Q: What does HSE06 give for a Zr-on-Hf substitution (Zr_Hf) in HfScN2 in P4/mmm (on 1 of 8 sublattice sites)?
A: The ΔE_sub is -0.08 eV.

Task: estimate the HSE06 result for the (010) surface of TaSn2 in Fddd (7.3 Å film) (remark: doubtful: it includes the strain energy of another functional's geometry).
Answer: surface energy per unit area 1.37 J/m^2

Q: What does r²SCAN give for a neutral Sc vacancy (site 2 of 2) in Sc4InN5 in R-3m (30-atom cell)?
A: The average outward displacement of the defect's nearest neighbors is 0.160 Å and the maximum atomic displacement in the host lattice is 0.172 Å.

Q: What does PBEsol give for the (010) surface of Sr2Ag2In in C2/c (12.2 Å film)?
A: The density of states within about 0.2 eV of the Fermi energy is 0.720 states/eV per atom.